Computed values

LiCoF4 [P21/c] / r2SCAN / magnetic moment per atom 0.0 μB per atom
LaScC2 [P21/m] / r2SCAN+rVV10 / formation energy -0.3 eV atom⁻¹
W4B [C2/m] / r2SCAN / magnetic moment per atom 0.0 μB per atom
Na8GeO3N2 [P1] / HSE06 / calculated Eg^dir 1.75 eV
W3SiN5 [P-3] / r2SCAN+rVV10 / average volume per atom 10 Å³/atom
Be2SiON2 [P63mc] / r2SCAN / magnetic moment per atom 0.0 μB per atom
B2As [C2/m] / diffusion Monte Carlo on cohesion (with LDA's fixed nodes, against r2SCAN+rVV10) / DMC correction to E_coh -0.21 eV atom⁻¹
VGa3O6 [F222] / r2SCAN+U / maximum atomic magnetic moment μ_max 1.50 Bohr magnetons / saturation magnetic polarisation Js 0.00 T / magnetic energy difference ΔE = E_other − EFM (lowest-energy other order) -59 meV per magnetic atom
Sr5GeAs2 [P-1] / PET-MAD, harmonic, on a structure that the potential relaxed and DFT didn't / lowest Γ-point optical phonon frequency from a machine-learned potential (negative if imaginary) 30 cm⁻¹ / ω_max(Γ) (MLIP, no LO-TO splitting) 175 cm⁻¹ / phonon ω_min over cell-doubling q (ML potential, < 0 if imaginary) -13 cm⁻¹ / largest imaginary phonon frequency from a machine-learning potential (given as negative, 0 if none) -13 cm⁻¹ / highest phonon wavenumber calculated with a machine-learning force field 191 cm⁻¹
Be2NdLiF8(120) [P2_1] / r2SCAN (remark: perhaps lowered by a distortion) / surface energy 0.5 J/m²
IrV2O5 [Pmn21] / r2SCAN+U (remark: the magnetic order is undecided) / magnetic moment per atom 0.3 μB per atom
ZnSr2GeS5 [P2_1/c] / r2SCAN / mass density 3.56 g/cm^3 / E_hull (compound itself excluded from the hull) 10 meV per atom / atomisation energy per atom 4.12 eV atom⁻¹